Relaxed structures from a DFT study of the step Et* → CH2=CH2* + H* (earlier: Et is adsorbed alone) on bare Mo(110)

They can include metastable forms, forms that only their symmetry keeps from distorting, and reference structures, such as a clean host or a free molecule. Many lattices were held, and may come from another functional. Learned potentials proposed many of the starting structures, and made any amorphous part.

A slab (2 C, 5 H and 64 Mo atoms), relaxed in r2SCAN+rVV10 with the first 32 atoms held:
71
Lattice="10.8912 0 0 -3.6304 10.2683 0 0 0 20" pbc="T T F"
Mo 0.908 1.284 4.75
Mo 3.63 1.284 4.75
Mo 6.353 1.284 4.75
Mo 9.076 1.284 4.75
Mo 0 3.851 4.75
Mo 2.723 3.851 4.75
Mo 5.446 3.851 4.75
Mo 8.168 3.851 4.75
Mo -0.908 6.418 4.75
Mo 1.815 6.418 4.75
Mo 4.538 6.418 4.75
Mo 7.261 6.418 4.75
Mo -1.815 8.985 4.75
Mo 0.908 8.985 4.75
Mo 3.63 8.985 4.75
Mo 6.353 8.985 4.75
Mo 0 0 6.973
Mo 2.723 0 6.973
Mo 5.446 0 6.973
Mo 8.168 0 6.973
Mo -0.908 2.567 6.973
Mo 1.815 2.567 6.973
Mo 4.538 2.567 6.973
Mo 7.261 2.567 6.973
Mo -1.815 5.134 6.973
Mo 0.908 5.134 6.973
Mo 3.63 5.134 6.973
Mo 6.353 5.134 6.973
Mo -2.723 7.701 6.973
Mo 0 7.701 6.973
Mo 2.723 7.701 6.973
Mo 5.446 7.701 6.973
Mo 0.892 1.277 9.191
Mo 3.623 1.293 9.21
Mo 6.346 1.289 9.199
Mo 9.079 1.28 9.196
Mo -0.001 3.846 9.201
Mo 2.732 3.843 9.201
Mo 8.169 3.845 9.202
Mo 5.434 3.855 9.21
Mo -0.911 6.42 9.196
Mo 1.819 6.42 9.201
Mo 4.538 6.435 9.191
Mo 7.259 6.413 9.207
Mo -1.811 8.988 9.207
Mo 0.913 8.985 9.201
Mo 3.635 8.983 9.196
Mo 6.356 8.982 9.207
Mo 0 0.012 11.326
Mo 8.169 0 11.315
Mo -0.882 2.575 11.33
Mo 7.282 2.573 11.298
Mo 6.369 5.141 11.311
Mo 9.071 5.138 11.335
Mo 0.841 5.181 11.309
Mo -0.005 7.704 11.335
Mo 2.724 7.674 11.33
Mo 5.434 7.696 11.327
Mo 8.166 7.702 11.327
Mo 1.816 10.246 11.298
Mo -0.909 10.25 11.311
Mo 1.815 2.593 11.354
Mo 4.534 2.57 11.433
Mo 3.606 5.125 11.354
C 3.317 3.43 13.13
H 5.161 2.126 13.327
H 2.287 3.075 13.415
H 3.308 4.519 13.416
C 4.363 2.69 13.942
H 3.93 1.894 14.551
H 4.97 3.363 14.551

A slab (2 C, 5 H and 64 Mo atoms), relaxed in rev-vdW-DF2 with the first 32 atoms held:
71
Lattice="10.8912 0 0 -3.6304 10.2683 0 0 0 20" pbc="T T F"
Mo 0.908 1.284 4.75
Mo 3.63 1.284 4.75
Mo 6.353 1.284 4.75
Mo 9.076 1.284 4.75
Mo 0 3.851 4.75
Mo 2.723 3.851 4.75
Mo 5.446 3.851 4.75
Mo 8.168 3.851 4.75
Mo -0.908 6.418 4.75
Mo 1.815 6.418 4.75
Mo 4.538 6.418 4.75
Mo 7.261 6.418 4.75
Mo -1.815 8.985 4.75
Mo 0.908 8.985 4.75
Mo 3.63 8.985 4.75
Mo 6.353 8.985 4.75
Mo 0 0 6.973
Mo 2.723 0 6.973
Mo 5.446 0 6.973
Mo 8.168 0 6.973
Mo -0.908 2.567 6.973
Mo 1.815 2.567 6.973
Mo 4.538 2.567 6.973
Mo 7.261 2.567 6.973
Mo -1.815 5.134 6.973
Mo 0.908 5.134 6.973
Mo 3.63 5.134 6.973
Mo 6.353 5.134 6.973
Mo -2.723 7.701 6.973
Mo 0 7.701 6.973
Mo 2.723 7.701 6.973
Mo 5.446 7.701 6.973
Mo 0.892 1.278 9.186
Mo 3.623 1.295 9.207
Mo 6.345 1.289 9.195
Mo 9.079 1.28 9.193
Mo -0.001 3.845 9.196
Mo 2.732 3.844 9.194
Mo 8.17 3.847 9.197
Mo 5.433 3.854 9.207
Mo -0.912 6.421 9.192
Mo 1.82 6.421 9.196
Mo 4.538 6.434 9.186
Mo 7.259 6.413 9.202
Mo -1.811 8.988 9.202
Mo 0.911 8.984 9.197
Mo 3.635 8.983 9.193
Mo 6.357 8.982 9.203
Mo 0 0.012 11.322
Mo 8.168 0 11.31
Mo -0.882 2.575 11.325
Mo 1.815 2.595 11.347
Mo 7.283 2.574 11.292
Mo 3.604 5.125 11.348
Mo 6.367 5.142 11.306
Mo 9.07 5.137 11.33
Mo 0.841 5.181 11.3
Mo -0.005 7.705 11.33
Mo 2.724 7.674 11.325
Mo 5.434 7.696 11.322
Mo 8.166 7.702 11.321
Mo 1.816 10.245 11.292
Mo -0.911 10.252 11.306
Mo 4.537 2.567 11.425
C 3.316 3.431 13.12
H 5.171 2.119 13.318
H 2.277 3.073 13.408
H 3.306 4.53 13.408
C 4.365 2.689 13.936
H 3.927 1.887 14.551
H 4.975 3.368 14.551

A slab (2 C, 5 H and 64 Mo atoms), relaxed in PBEsol with the first 32 atoms held:
71
Lattice="10.8912 0 0 -3.6304 10.2683 0 0 0 20" pbc="T T F"
Mo 0.908 1.284 4.75
Mo 3.63 1.284 4.75
Mo 6.353 1.284 4.75
Mo 9.076 1.284 4.75
Mo 0 3.851 4.75
Mo 2.723 3.851 4.75
Mo 5.446 3.851 4.75
Mo 8.168 3.851 4.75
Mo -0.908 6.418 4.75
Mo 1.815 6.418 4.75
Mo 4.538 6.418 4.75
Mo 7.261 6.418 4.75
Mo -1.815 8.985 4.75
Mo 0.908 8.985 4.75
Mo 3.63 8.985 4.75
Mo 6.353 8.985 4.75
Mo 0 0 6.973
Mo 2.723 0 6.973
Mo 5.446 0 6.973
Mo 8.168 0 6.973
Mo -0.908 2.567 6.973
Mo 1.815 2.567 6.973
Mo 4.538 2.567 6.973
Mo 7.261 2.567 6.973
Mo -1.815 5.134 6.973
Mo 0.908 5.134 6.973
Mo 3.63 5.134 6.973
Mo 6.353 5.134 6.973
Mo -2.723 7.701 6.973
Mo 0 7.701 6.973
Mo 2.723 7.701 6.973
Mo 5.446 7.701 6.973
Mo 0.89 1.275 9.161
Mo 3.62 1.294 9.182
Mo 6.344 1.29 9.174
Mo 9.078 1.28 9.17
Mo -0.001 3.845 9.174
Mo 2.732 3.844 9.168
Mo 8.17 3.846 9.175
Mo 5.433 3.857 9.182
Mo -0.912 6.42 9.169
Mo 1.82 6.421 9.174
Mo 4.54 6.436 9.161
Mo 7.259 6.413 9.179
Mo -1.811 8.988 9.179
Mo 0.912 8.984 9.175
Mo 3.635 8.983 9.17
Mo 6.356 8.982 9.181
Mo 7.284 2.574 11.24
Mo 1.816 10.244 11.24
Mo 0.001 0.013 11.267
Mo 8.169 -0.001 11.254
Mo -0.882 2.576 11.272
Mo 1.816 2.6 11.294
Mo 3.599 5.122 11.294
Mo 6.369 5.144 11.252
Mo 9.072 5.137 11.275
Mo 0.839 5.182 11.25
Mo -2.723 7.701 11.266
Mo -0.004 7.703 11.275
Mo 2.723 7.674 11.272
Mo 5.433 7.695 11.267
Mo -0.912 10.25 11.252
Mo 4.537 2.567 11.373
C 3.307 3.437 13.013
H 5.173 2.118 13.199
H 2.258 3.079 13.301
H 3.295 4.546 13.301
C 4.35 2.7 13.819
H 3.921 1.89 14.43
H 4.97 3.373 14.431

A slab (2 C, 5 H and 64 Mo atoms), relaxed in r2SCAN+rVV10 with the first 32 atoms held:
71
Lattice="10.8912 0 0 -3.6304 10.2683 0 0 0 19" pbc="T T F"
Mo 0.908 1.284 4.75
Mo 3.63 1.284 4.75
Mo 6.353 1.284 4.75
Mo 9.076 1.284 4.75
Mo 0 3.851 4.75
Mo 2.723 3.851 4.75
Mo 5.446 3.851 4.75
Mo 8.168 3.851 4.75
Mo -0.908 6.418 4.75
Mo 1.815 6.418 4.75
Mo 4.538 6.418 4.75
Mo 7.261 6.418 4.75
Mo -1.815 8.985 4.75
Mo 0.908 8.985 4.75
Mo 3.63 8.985 4.75
Mo 6.353 8.985 4.75
Mo 0 0 6.973
Mo 2.723 0 6.973
Mo 5.446 0 6.973
Mo 8.168 0 6.973
Mo -0.908 2.567 6.973
Mo 1.815 2.567 6.973
Mo 4.538 2.567 6.973
Mo 7.261 2.567 6.973
Mo -1.815 5.134 6.973
Mo 0.908 5.134 6.973
Mo 3.63 5.134 6.973
Mo 6.353 5.134 6.973
Mo -2.723 7.701 6.973
Mo 0 7.701 6.973
Mo 2.723 7.701 6.973
Mo 5.446 7.701 6.973
Mo 0.906 1.289 9.206
Mo 3.611 1.267 9.184
Mo 6.347 1.288 9.218
Mo 9.071 1.295 9.202
Mo 2.722 3.847 9.209
Mo 5.454 3.845 9.197
Mo -0.004 3.853 9.195
Mo 8.172 3.85 9.214
Mo -0.905 6.414 9.206
Mo 1.818 6.413 9.201
Mo 4.539 6.409 9.203
Mo 7.282 6.439 9.182
Mo -1.812 8.98 9.205
Mo 0.913 8.976 9.209
Mo 3.634 8.98 9.185
Mo 6.354 8.986 9.202
Mo -0.002 0.005 11.314
Mo 2.757 0.012 11.337
Mo 1.793 2.589 11.335
Mo 9.979 2.571 11.336
Mo 0.927 5.127 11.327
Mo 9.061 5.115 11.328
Mo 6.358 5.152 11.308
Mo -2.697 7.712 11.312
Mo -0.007 7.704 11.326
Mo 2.756 7.668 11.334
Mo 5.423 7.716 11.316
Mo 1.853 10.215 11.299
Mo 4.544 10.263 11.336
Mo 7.29 2.48 11.416
Mo 4.602 2.614 11.424
Mo 3.61 5.126 11.368
H 3.101 1.683 12.433
C 5.138 4.21 13.127
C 5.717 2.839 13.293
H 5.95 4.996 13.301
H 6.827 2.875 13.483
H 4.339 4.496 13.823
H 5.29 2.188 14.057

A slab (2 C, 5 H and 64 Mo atoms), relaxed in rev-vdW-DF2 with the first 32 atoms held:
71
Lattice="10.8912 0 0 -3.6304 10.2683 0 0 0 19" pbc="T T F"
Mo 0.908 1.284 4.75
Mo 3.63 1.284 4.75
Mo 6.353 1.284 4.75
Mo 9.076 1.284 4.75
Mo 0 3.851 4.75
Mo 2.723 3.851 4.75
Mo 5.446 3.851 4.75
Mo 8.168 3.851 4.75
Mo -0.908 6.418 4.75
Mo 1.815 6.418 4.75
Mo 4.538 6.418 4.75
Mo 7.261 6.418 4.75
Mo -1.815 8.985 4.75
Mo 0.908 8.985 4.75
Mo 3.63 8.985 4.75
Mo 6.353 8.985 4.75
Mo 0 0 6.973
Mo 2.723 0 6.973
Mo 5.446 0 6.973
Mo 8.168 0 6.973
Mo -0.908 2.567 6.973
Mo 1.815 2.567 6.973
Mo 4.538 2.567 6.973
Mo 7.261 2.567 6.973
Mo -1.815 5.134 6.973
Mo 0.908 5.134 6.973
Mo 3.63 5.134 6.973
Mo 6.353 5.134 6.973
Mo -2.723 7.701 6.973
Mo 0 7.701 6.973
Mo 2.723 7.701 6.973
Mo 5.446 7.701 6.973
Mo 0.906 1.289 9.201
Mo 3.612 1.268 9.179
Mo 6.346 1.29 9.213
Mo 9.07 1.294 9.197
Mo 2.722 3.847 9.202
Mo 5.453 3.845 9.188
Mo 8.171 3.85 9.21
Mo -0.004 3.852 9.19
Mo -0.905 6.414 9.201
Mo 1.818 6.413 9.196
Mo 4.539 6.408 9.199
Mo 7.282 6.439 9.176
Mo -1.811 8.98 9.199
Mo 0.913 8.975 9.203
Mo 3.634 8.98 9.182
Mo 6.354 8.986 9.197
Mo -0.001 0.005 11.308
Mo 2.757 0.009 11.33
Mo 1.791 2.59 11.326
Mo 9.979 2.57 11.332
Mo 0.925 5.127 11.322
Mo 6.359 5.15 11.298
Mo 9.064 5.117 11.321
Mo -2.699 7.712 11.307
Mo -0.005 7.702 11.32
Mo 2.754 7.668 11.33
Mo 5.425 7.718 11.31
Mo 1.85 10.215 11.291
Mo 4.545 10.261 11.331
Mo 7.291 2.48 11.407
Mo 4.603 2.616 11.411
Mo 3.61 5.127 11.359
H 3.102 1.687 12.433
C 5.137 4.212 13.116
C 5.724 2.838 13.281
H 5.952 5.009 13.294
H 6.844 2.878 13.474
H 4.333 4.496 13.82
H 5.298 2.177 14.05

A slab (2 C, 5 H and 64 Mo atoms), relaxed in PBEsol with the first 32 atoms held:
71
Lattice="10.8912 0 0 -3.6304 10.2683 0 0 0 19" pbc="T T F"
Mo 0.908 1.284 4.75
Mo 3.63 1.284 4.75
Mo 6.353 1.284 4.75
Mo 9.076 1.284 4.75
Mo 0 3.851 4.75
Mo 2.723 3.851 4.75
Mo 5.446 3.851 4.75
Mo 8.168 3.851 4.75
Mo -0.908 6.418 4.75
Mo 1.815 6.418 4.75
Mo 4.538 6.418 4.75
Mo 7.261 6.418 4.75
Mo -1.815 8.985 4.75
Mo 0.908 8.985 4.75
Mo 3.63 8.985 4.75
Mo 6.353 8.985 4.75
Mo 0 0 6.973
Mo 2.723 0 6.973
Mo 5.446 0 6.973
Mo 8.168 0 6.973
Mo -0.908 2.567 6.973
Mo 1.815 2.567 6.973
Mo 4.538 2.567 6.973
Mo 7.261 2.567 6.973
Mo -1.815 5.134 6.973
Mo 0.908 5.134 6.973
Mo 3.63 5.134 6.973
Mo 6.353 5.134 6.973
Mo -2.723 7.701 6.973
Mo 0 7.701 6.973
Mo 2.723 7.701 6.973
Mo 5.446 7.701 6.973
Mo 0.905 1.289 9.178
Mo 3.61 1.265 9.153
Mo 6.345 1.288 9.189
Mo 9.07 1.295 9.175
Mo 2.723 3.846 9.18
Mo 5.454 3.845 9.159
Mo -0.004 3.852 9.167
Mo 8.171 3.851 9.187
Mo -0.904 6.413 9.178
Mo 1.819 6.411 9.174
Mo 4.541 6.408 9.176
Mo 7.285 6.443 9.152
Mo -1.812 8.98 9.176
Mo 0.913 8.974 9.18
Mo 3.633 8.98 9.159
Mo 6.353 8.987 9.174
Mo 6.357 5.147 11.244
Mo 1.85 10.216 11.24
Mo 2.754 0.009 11.275
Mo 10.887 0.006 11.255
Mo 1.791 2.589 11.273
Mo 9.976 2.57 11.28
Mo 0.927 5.127 11.268
Mo 3.613 5.127 11.309
Mo 9.066 5.116 11.269
Mo -2.699 7.711 11.252
Mo -0.003 7.7 11.265
Mo 2.755 7.668 11.275
Mo 5.424 7.72 11.257
Mo 4.542 10.264 11.279
Mo 7.289 2.482 11.359
Mo 4.603 2.617 11.354
H 3.116 1.682 12.348
C 5.143 4.219 13.016
C 5.733 2.853 13.192
H 5.964 5.026 13.198
H 6.863 2.904 13.373
H 4.346 4.515 13.728
H 5.33 2.202 13.983
